DFT results

Q: What does HSE06 give for PbThO4 in I41/a?
A: The ΔE_f is -2.34 eV per atom.

Task: estimate the r²SCAN result for lithium zinc vanadate in Cmcm.
Answer: ΔE_f -2.24 eV per atom

Q: What does HSE06 give for ScTaO4 in F-43m?
A: The ΔE_f is -3.16 eV per atom.

Task: estimate the r²SCAN result for Cr5GaGe2 in I4/mcm.
Answer: ΔE_f -0.06 eV per atom